{"formula": "CoMn₂", "sg": "Cmcm", "xc": "r²SCAN", "field gradient Vzz (Co) [×10²¹ V/m²]": -1.32, "field gradient's asymmetry (Co)": 0.96, "quadrupole coupling size (Co) [MHz]": 13.4, "highest NQR line (Co) [MHz]": 2.59}
{"formula": "As₂PSbTi₄", "sg": "P3̄m1", "xc": "r²SCAN", "field gradient Vzz (Sb) [×10²¹ V/m²]": -6.34, "field gradient's asymmetry (Sb)": 0.00, "quadrupole coupling size (Sb) [MHz]": 83.3, "highest NQR line (Sb) [MHz]": 25.0, "field gradient Vzz (As) [×10²¹ V/m²]": -1.25, "field gradient's asymmetry (As)": 0.00}
{"formula": "Hg₂SSe", "sg": "P4̄m2", "xc": "r2SCAN+rVV10", "field gradient Vzz (Se) [×10²¹ V/m²]": 3.11, "field gradient's asymmetry (Se)": 0.00, "field gradient Vzz (S) [×10²¹ V/m²]": -1.42, "field gradient's asymmetry (S)": 0.00, "quadrupole coupling size (S) [MHz]": 2.39, "highest NQR line (S) [MHz]": 1.20}
{"formula": "WMoTe2Se2", "sg": "P3m1", "xc": "r2SCAN+rVV10", "field gradient Vzz (W) [×10²¹ V/m²]": -17.3, "field gradient's asymmetry (W)": 0.00, "field gradient Vzz (Mo) [×10²¹ V/m²]": -6.53, "field gradient's asymmetry (Mo)": 0.00, "quadrupole coupling size (Mo) [MHz]": 3.47, "highest NQR line (Mo) [MHz]": 1.04}
{"formula": "PtAlRhO6", "sg": "P-31c", "xc": "r²SCAN", "field gradient Vzz (O) [×10²¹ V/m²]": 10.3, "field gradient's asymmetry (O)": 0.71, "quadrupole coupling size (O) [MHz]": 6.38, "highest NQR line (O) [MHz]": 1.77}
{"formula": "Al₃Ge₂Sr₃", "sg": "Cmcm", "xc": "r²SCAN", "field gradient Vzz (Ge) [×10²¹ V/m²]": 3.51, "field gradient's asymmetry (Ge)": 0.87, "quadrupole coupling size (Ge) [MHz]": 16.6, "highest NQR line (Ge) [MHz]": 2.60}
{"formula": "AlCu₂Y", "sg": "R3̄m", "xc": "r²SCAN", "field gradient Vzz (Al) [×10²¹ V/m²]": 2.50, "field gradient's asymmetry (Al)": 0.00, "quadrupole coupling size (Al) [MHz]": 8.88, "highest NQR line (Al) [MHz]": 2.66}
{"formula": "Co₂Ga₅Y₄", "sg": "P2/m", "xc": "r²SCAN", "field gradient Vzz (Co) [×10²¹ V/m²]": 5.32, "field gradient's asymmetry (Co)": 0.63, "quadrupole coupling size (Co) [MHz]": 54.0, "highest NQR line (Co) [MHz]": 11.1}